DFT results

* CsRbC2N2 (No. 25): DFT (PBEsol) (remark: doubtful: the cell and its end members may not have kept one structure) energy of mixing from RbCN and CsCN in the Pmmn structure 8.013 meV/atom
* Cs3RbC4N4 (No. 42): hybrid DFT (HSE06) energy of mixing from RbCN and CsCN in the Pmmn structure 1.231 meV/atom